DFT results

Compound & Space group & System & Method & Mean isomer shift against α-iron [mm/s] \\
\hline
ordered FeSe$_{0.5}$S$_{1.5}$ & Pm & 57Fe Mössbauer effect & r2SCAN meta-GGA & 0.29 \\